Simulation summary

1. Si(100)-(2×1) with two H per dimer, one on each dimer atom, slab cell with a surface area of 1.18 nm²: r2SCAN+rVV10 highest occupied level of the slab relative to vacuum -5.24 eV, slab CBM vs. vacuum -3.56 eV
2. (101)-oriented alpha-cristobalite SiO2 with a silanol number of 4.9 OH/nm2 (all single silanols), reaction O-SiH2I* + H → O-SiHI* + H2 (hydrogen abstraction by a radical; following O-H* + SiH2I2 → O-SiH2I* + HI; the grafted Si is bonded to one O of the surface), lateral cell size 1.63 nm²: r2SCAN+rVV10 ε_HOMO of the starting slab relative to the vacuum level -7.12 eV, pre-reaction slab LUMO (vs. vacuum) -1.46 eV, E_HOMO − E_vac of the slab after the reaction step with any gaseous product removed -5.69 eV, energy of the slab's lowest unoccupied state relative to the vacuum level after reaction and removal of any gas-phase product -3.44 eV